Simulation summary

compound	space group	system	method	remark	result
m-HfO₂(010) with TiN(001) top and bottom electrodes	-	O atom (bonded to 3 Hf at 2.06 to 2.25 Å and 1 La at 2.38 Å; bonded to the added La; 4.4 Å into the monoclinic HfO2(010) from the electrode's outer plane) at La on Hf's site (2.8 Å into the monoclinic HfO2(010) from the electrode's outer plane) in a stack	LAK ΔSCF on r2SCAN geometries	atoms' shifts narrowly missed their lab check; one small model of the interface; the stack has a lower, rebuilt form	O 1s core-level shift relative to the same atom in the defect-free structure -0.40 eV
dried amorphous SiO2, with strained, exposed Si and 1.4 free OH per nm²	-	O atom (bonded to H and C; donating an H bond to O) of intact adsorbed EtCOOH, coverage 0.69 per nm²	HSE06 ΔSCF on r2SCAN+rVV10 geometries	not checked against measurements; one small patch, and a learned potential made the glass; the surface is metastable, as it has a lower form; at best metastable, as a reacted form is lower	core-level O 1s binding-energy shift (relative to O bonded to H and C in gaseous EtCOOH) -0.13 eV
amorphous In-Ga-Zn oxide (In:Ga:Zn = 5:1:6)	-	O atom (neighbours Ga at 1.84 Å (which has 4 O), In at 2.21 Å (6 O), In at 2.36 Å (5 O)), defect-free, quenched sample 3	HSE06 ΔSCF on r2SCAN geometries	not checked against measurements; a learned potential made the glass	E_B(O 1s) − ⟨E_B(O 1s, defect-free film)⟩ -0.03 eV
amorphous InGaZnO_x (In/Ga/Zn molar ratio 2/1/3)	-	O atom (neighbours Ga at 1.79 Å (which has 4 O), In at 2.15 Å (6 O), In at 2.16 Å (6 O); 3.67 Å from the defect) at an O vacancy (charge 0; the missing O was bonded to 1 In and 2 Zn; nearest metals In at 1.2 Å, Zn at 2.3 Å, Zn at 2.4 Å, In at 3.0 Å and Zn at 3.1 Å)	LAK ΔSCF on r2SCAN geometries	not checked against measurements; a learned potential made the glass; includes a lasting rearrangement of the glass	E_B(O 1s) − ⟨E_B(O 1s, defect-free film)⟩ 0.05 eV
tetragonal ZrSiO₄ (zirconium silicate)	I4₁/amd	complex of an O vacancy defect and a Si vacancy defect, charge -2, atom: O with 2 Zr at 1.97 to 1.98 Å, 1.8 Å from the defect	HSE06 ΔSCF on r2SCAN geometries	such values missed their lab check	ΔBE(O 1s) vs. defect-free bulk -2.44 eV
amorphous Al₂O₃/amorphous Si₃N₄ heterostructure	-	O atom (bonded to 2 Al at 1.68 to 1.71 Å with an angle of 126°; 2.4 Å into the amorphous Al2O3 from the interface) in a stack	HSE06 ΔSCF	atoms' shifts narrowly missed their lab check; one small model of the interface	O 1s binding energy shift relative to the average inside the amorphous Al₂O₃ -1.59 eV
HfO₂/SiO₂ (Al-doped) on Si(001)	-	O atom (bonded to 1 Al at 1.80 Å and 2 Hf at 2.10 to 2.13 Å; 2.5 Å into the amorphous HfO2 from the SiO2/HfO2 interface nearest the channel's lower face) in a stack	HSE06 ΔSCF	atoms' shifts narrowly missed their lab check; one small model of the interface; includes this model's interface dipole	O 1s binding energy minus its mean inside the amorphous SiO₂ on the top side of the channel -0.15 eV
glassy InGaZnO₄	-	O atom (of those within 4 Å) whose 1s level changes most at an O vacancy holding one H (charge -1; with two electrons trapped on metals)	HSE06 ΔSCF on r2SCAN geometries	not checked against measurements; a learned potential made the glass; without the cell's charged background, about 0.2 eV higher per unit of positive charge; some sites may ionize in a larger cell; some sites aren't minima in HSE06; some sites include a lasting rearrangement of the glass; most sites are probably less stable than at charge +1	O 1s ⟨ΔE_b⟩ over 47 sites (zero at the mean O binding energy of the film without defects) -0.47 eV; minimum ΔE_B(O 1s) over 47 sites, referenced to the mean for O in the defect-free film -1.33 eV; O 1s core-level binding energy shift relative to the O average in the defect-free film (maximum over 47 sites) 0.93 eV; relative O 1s binding energy (O mean in the defect-free film set to zero), mean across the 4 sites with 2 Ga + 1 Zn coordination -0.20 eV; relative O 1s binding energy (O mean in the defect-free film set to zero), mean across the 4 sites with 1 Ga + 2 Zn coordination -0.76 eV; relative O 1s binding energy (O mean in the defect-free film set to zero), mean across the 8 sites with 2 In + 1 Ga coordination -0.29 eV
amorphous In-Zn oxide (In:Zn = 1:3)	-	O atom (neighbours Zn at 1.99 Å (which has 4 O), Zn at 1.99 Å (4 O), Zn at 2.08 Å (4 O), In at 2.08 Å (4 O); 2.57 Å from the defect) at interstitial H (charge -1; as H on metal; nearest metals Zn at 1.7 Å, Zn at 1.7 Å, Zn at 2.6 Å, In at 3.0 Å and Zn at 3.1 Å)	r2SCAN ΔSCF	not checked against measurements; a learned potential made the glass; usually not the lowest form at this charge; includes a lasting rearrangement of the glass; without the cell's charged background, about 0.2 eV higher per unit of positive charge	E_B(O 1s) − ⟨E_B(O 1s, defect-free film)⟩ 0.14 eV
adsorbate-free Rh(111)	-	O atom (in C2CoNO3; bonded to C; one of 2 alike) of reacted Co(CO)3(NO) (split into C2CoNO3 (on Rh) and CO (on Rh)), surface concentration Γ = 1.01 nm⁻²	r2SCAN ΔSCF on r2SCAN+rVV10 geometries	not checked against measurements; other products may be lower	chemical shift of the oxygen 1s binding energy relative to oxygen bonded to carbon in Co(CO)₃(NO) vapour, corrected by adding the work function of the adsorbate-free surface -3.83 eV; O 1s BE shift, initial-state part (adsorbate-free surface WF added, reference: O bonded to C in gas-phase Co(CO)₃(NO)) -0.87 eV; O 1s final-state shift (screening part only) vs. C-bonded O in Co(CO)₃(NO)(g), after adding the adsorbate-free surface work function -2.96 eV
amorphous InGaZnO_x (In/Ga/Zn molar ratio 1/3/6)	-	O atom (of a hydroxyl; neighbours Zn at 1.93 Å (which has 4 O), Zn at 1.98 Å (4 O); H at 0.980 Å; 0.98 Å from the defect) at interstitial H (charge -1; as a hydroxyl; nearest metals Zn at 2.4 Å, Zn at 2.5 Å, Zn at 2.6 Å, Ga at 2.6 Å and Zn at 3.0 Å)	HSE06 ΔSCF on r2SCAN geometries	a learned potential made the glass; metals trap two of the electrons, and in HSE06 such forms are almost never as stable as charge +1; includes a lasting rearrangement of the glass; without the cell's charged background, about 0.2 eV higher per unit of positive charge	E_B(O 1s) − ⟨E_B(O 1s, defect-free film)⟩ 0.89 eV
bare Ru(0001)	-	O atom (bonded to 3 Ru of the surface; one of 2 alike) of reacted RuO4 (split into O2Ru (on Ru) and 2 × O (on Ru)), coverage 0.99 per nm²	RPBE ΔSCF on r2SCAN+rVV10 geometries	not checked against measurements; other products may be lower	chemical shift of the oxygen 1s binding energy relative to oxygen bonded to ruthenium in RuO₄ vapour, corrected by adding the work function of the adsorbate-free surface -3.95 eV